Crystal  System  Theory  Remark  Result
bare amorphous HfO2 substrate  Hf atom (in Cl3Hf; bonded to 3 Cl, and to 2 O of the surface) of reacted HfCl4 (split into Cl3Hf (on Hf and O) and Cl (on Hf)), areal coverage of 0.84 per square nanometer  HSE06 ΔSCF on r2SCAN+rVV10 geometries  not checked against measurements; one small patch, and a learned potential made the glass; other products may be lower; less sure for a transition metal in a compound  core-level Hf 4f7/2 binding-energy shift (relative to Hf bonded to 4 Cl in gaseous HfCl4) -1.92 eV
Ta monomer at a close-packed step on Rh(100)  -  transition-state theory on PBEsol  the same calculation in r2SCAN+rVV10 missed its lab check on barriers  rate per path of hopping on the terrace (25 °C) 4.3e-12 s⁻¹; rate per path of hopping on the terrace (100 °C) 2.5e-07 s⁻¹; rate per path of hopping on the terrace (250 °C) 0.066 s⁻¹; rate per path of hopping on the terrace (400 °C) 67 s⁻¹
gaseous TaCl2(OH)⁻  doublet, rearranged, anion of: dichloro(hydroxo)tantalum  ωB97X-D3(BJ)  -  zero-point energy 0.366 eV; lowest harmonic wavenumber 70 cm-1; highest harmonic wavenumber 3479 cm-1
gas-phase oxygen atom transfer reaction IrH(PF3)3 + N2O → IrH(O)(PF3)3 + N2  -  ωB97X-D3(BJ)  -  transition-state entropy at 298 K and 1 bar (relative to the separated reactants, triplet path, step 1 of 2) -138.5 J/(mol K); zero-point contribution to the transition-state enthalpy (relative to the separated reactants, triplet path, step 1 of 2) -3.3 kJ/mol